Computed values

Formula & Space group & Functional & Result \\
\hline
AlRh2Sr2 & C2/c, #15 & r2SCAN & nearest neighbours (Rh–Al) 2.49 Å; nearest neighbours (Sr–Rh) 3.11 Å \\
FeNaKO3 & C2/c, #15 & r2SCAN+U & nearest neighbours (Fe–O) 1.76 Å; nearest neighbours (Na–O) 2.28 Å; nearest neighbours (K–O) 2.67 Å \\
V3NiAl2C & Fd-3m & r2SCAN & nearest neighbours (V–C) 2.04 Å; nearest neighbours (Ni–Al) 2.39 Å \\
VK3O2S2 & P2_1/c, #14 & r2SCAN & nearest neighbours (V–O) 1.66 Å; nearest neighbours (V–S) 2.22 Å; nearest neighbours (K–O) 2.65 Å \\
Sr3ThTe7 & Imm2 & r2SCAN+rVV10 & nearest neighbours (Te–Te) 2.74 Å; nearest neighbours (Th–Te) 3.13 Å; nearest neighbours (Sr–Te) 3.31 Å \\
Sn15Ca4Sr & P4/mmm, #123 & r2SCAN & nearest neighbours (Ca–Sn) 3.34 Å; nearest neighbours (Sn–Sn) 3.35 Å; nearest neighbours (Sr–Sn) 3.37 Å \\
ReHfNa2O6 & I4/m, #87 & r2SCAN & nearest neighbours (Re–O) 1.90 Å; nearest neighbours (Hf–O) 2.06 Å; nearest neighbours (Na–O) 2.52 Å \\
Al7Ga4Mg3 & C2/m, #12 & r2SCAN & nearest neighbours (Ga–Al) 2.50 Å; nearest neighbours (Mg–Ga) 2.87 Å \\
InZnEr & P6_3/mmc, #194 & r2SCAN & nearest neighbours (Zn–In) 2.65 Å; nearest neighbours (Er–Zn) 3.20 Å \\
Pd4MgSr2As3 & P-4m2, #115 & r2SCAN & nearest neighbours (Pd–As) 2.49 Å; nearest neighbours (Mg–Pd) 2.61 Å; nearest neighbours (Sr–As) 3.28 Å \\
YCuGa5 & P4/mmm & r2SCAN & nearest neighbours (Cu–Ga) 2.53 Å; nearest neighbours (Ga–Ga) 2.64 Å; nearest neighbours (Y–Ga) 2.98 Å \\
In2AgMg2 & Amm2, #38 & r2SCAN & nearest neighbours (Ag–In) 2.77 Å; nearest neighbours (Mg–Ag) 3.05 Å; nearest neighbours (Mg–In) 3.10 Å \\
C10H17N3O5S & P2_1, #4 & r2SCAN+rVV10 & nearest neighbours (C–S) 1.71 Å \\
Mn2YbSbO6 & P2_1/c, #14 & r2SCAN+U & nearest neighbours (Sb–O) 1.97 Å; nearest neighbours (Mn–O) 2.11 Å; nearest neighbours (Yb–O) 2.17 Å \\
AlGa2Au4Ca & R-3m, #166 & r2SCAN & nearest neighbours (Au–Ga) 2.55 Å; nearest neighbours (Au–Al) 2.63 Å; nearest neighbours (Ca–Au) 3.19 Å \\
Ti2KH2F11 & P-1, #2 & r2SCAN & nearest neighbours (H–F) 0.95 Å; nearest neighbours (Ti–F) 1.77 Å; nearest neighbours (K–F) 2.65 Å \\